Simulation summary

formula	symmetry	system	method	remark	result
trigonal As₃Sc₁₀Se₃	P31m	neutral Vac(Sc) (15-fold site), simulation box of 48 atoms	LDA	-	density of states within about 0.4 eV of the Fermi energy 0.774 states/eV per atom
tetragonal S₃TeZn₄	I4̄2m	-	PBEsol	-	bulk modulus K 70 GPa
trigonal Ga₂SeTe	P3m1	atomically thin sheet, 2L	LDA	doubtful	CBM depth below vacuum 3.94 eV
monoclinic AsSb₃Se₈	Cm	-	PET-MAD-S 1.6+D3(BJ) (machine-learned potential)	-	atomic volume 27.1 Å^3/atom